Simulation summary

MnAlGe, (100) film, about 10 Å thick, with Na for the outermost Mn; PBE; mean distance to the closest neighbouring atom: 2.587 Å; thickness between the outermost atoms: 10.87 Å; first-neighbor distance from a substitutional site to the film's host atoms: 2.911 Å